DFT results

| Crystal | Space group | Functional | K_0 [GPa] |
|---|---|---|---|
| Hf2Zr4CP5 | P3m1 | SevenNet-0 (machine-learned potential) | 140 |